RPBE//rev-vdW-DF2 run on reaction Al(Me-amd)(CH3)* → Al(CH3)* + Me-amd* on Ru(10-11), Me-amd: N,N'-dimethylacetamidinate finished: forward activation barrier from the adsorbed reactant = 0.40 eV
r2SCAN+rVV10//rev-vdW-DF2 run on F-transfer step from adsorbed SiH₃F to the Mo(321) surface, SiH₃F* → SiH₃* + F* (remark: the same calculation in rev-vdW-DF2 missed its lab check; it probably has a faster way to split; only an estimate, as no saddle converged) finished: forward activation barrier from the adsorbed reactant = 0.71 eV, transition-state level on the energy profile, with the gas-phase reactant as zero = -1.98 eV
optB88-vdW//rev-vdW-DF2 run on surface reaction cyclo[CCCH₂CH₂CHCHCH₂CH](ads) → cyclo[CCCH₂CH₂CCHCH₂CH](ads) + H(ads) on Rh(211) (remark: the same calculation in rev-vdW-DF2 missed its lab check) finished: forward activation barrier from the adsorbed reactant = 0.84 eV